Simulation summary

Si-terminated CoSi2(111)/N-terminated TaN(0001) (WC type) coincidence interface with W on the Co site, substituting for Co 1.0 Å from the interface plane, one solute atom per 0.86 nm², matched at 7:12 surface cells, rotated by 10.9°, TaN strained by -2.2% and -2.2%
functional: r²SCAN
remark: not checked against measurements; an idealized interface, with no sites tried inside the TaN; a lower structure may exist; the clean interface may be only metastable
segregation energy from its most stable form, off the lattice sites beside an empty Co site, in bulk CoSi2 (negative if bound): -2.43 eV